Computed values

r2SCAN meta-GGA run on KBiSeTe (R3m), Sb_Se defect, 1 in 7 finished: substitutional energy = 2.30 eV
PET-MAD-S 1.6 (machine-learned potential) run on Ir7Ga (Fm-3m), Al_Ga defect, 1 in 4 finished: substitutional energy = -1.09 eV
DFT (PBEsol) run on SrTa4O11 (P6322), C substituting for O (site 3 of 3), 1 in 22 finished: substitutional energy = 8.81 eV
optB88-vdW run on HfNb2Se6, Sb_Nb defect in a sheet, 1 in 6 (remark: doubtful: it includes the strain energy of another functional's geometry) finished: substitutional energy = 2.21 eV
r2SCAN+D3(BJ) run on CsRbSn2O3 (R-3m), S_O defect, 1 in 12 (remark: doubtful: it includes the strain energy of another functional's geometry) finished: substitutional energy = 2.03 eV
AM05 run on Cr5Al8 (R3m), Sn_Al defect (next to 9 Al and 3 Cr), 1 in 16 (remark: doubtful: it includes the strain energy of another functional's geometry) finished: substitutional energy = 1.85 eV
DFT (PBEsol) run on Sc2GeTe (P63/mmc), Sb_Ge defect, 1 in 8 finished: substitutional energy = -0.40 eV
HSE06 hybrid DFT run on hcp Al (P63/mmc), Hg substituting for Al, 1 in 48 finished: substitutional energy = 0.71 eV
r2SCAN meta-GGA run on Y3PbC (Pm-3m), Ge_Pb defect, 1 in 8 finished: substitutional energy = 0.31 eV
r2SCAN+SOC run on Nb2Mo2C3 (C2/m), Ti_Nb defect, 1 in 8 (remark: doubtful: it includes the strain energy of another functional's geometry) finished: substitutional energy = -0.93 eV
DFT (PBEsol) run on Zr2PdAu (P4/mmm), Cd_Au defect, 1 in 8 finished: substitutional energy = 0.94 eV
HSE06 hybrid DFT run on LaY2In9 (P4/mmm), Sn substituting for In (site 3 of 4), 1 in 18 (remark: doubtful: it includes the strain energy of another functional's geometry) finished: substitutional energy = 0.09 eV
HSE06 hybrid DFT run on MnTe2 (manganese ditelluride) (P-3m1), Ga_Mn defect, 1 in 9 (remark: doubtful: it includes the strain energy of another functional's geometry) finished: substitutional energy = 1.01 eV
r2SCAN meta-GGA run on Ta5AlSi2 (Fmmm), Sn substituting for Al, 1 in 4 finished: substitutional energy = 0.89 eV
r2SCAN meta-GGA run on Ge (germanium) (P43212), Zn_Ge defect (site 1 of 2), 1 in 48 finished: substitutional energy = 1.35 eV
PET-MAD-S 1.6 (machine-learned potential) run on Ca2MgZn4Ge3 (P-4m2), In substituting for Mg, 1 in 4 finished: substitutional energy = 0.06 eV
r2SCAN+D3(BJ) run on Ti2Sn3Se10 (P-1), Te substituting for Se (site 2 of 5), 1 in 20 finished: substitutional energy = 0.52 eV
r2SCAN meta-GGA run on ximengite (bismuth phosphate), Sb_P defect, 1 in 6 finished: substitutional energy = 5.31 eV
BEEF-vdW run on Nb6PtAg (Pm-3), Au_Pt defect, 1 in 4 finished: substitutional energy = 1.39 eV
vdW-DF-cx run on SnGe (P-4m2), Mn substituting for Sn (site 1 of 2), 1 in 16 (remark: doubtful: it includes the strain energy of another functional's geometry) finished: substitutional energy = 1.60 eV
PET-OMat-S (machine-learned potential) run on MgIn2 (I4/mmm), Pb_Mg defect, 1 in 9 finished: substitutional energy = 0.36 eV
MACE-MPA-0 (machine-learned potential) run on Pt5SSe5Te4 (P3m1), P substituting for Se (site 2 of 5), 1 in 15 (remark: doubtful: it includes the strain energy of another functional's geometry) finished: substitutional energy = 0.22 eV
SevenNet-0 (machine-learned potential) run on MgLa2Sn8 (Cmmm), Ge_Sn defect (site 2 of 3), 1 in 24 finished: substitutional energy = 0.13 eV
r2SCAN meta-GGA run on ZnTe (F-43m), P substituting for Zn, 1 in 16 (remark: doubtful: the cell's symmetry or starting geometry may have kept it from a lower structure) finished: substitutional energy = 3.73 eV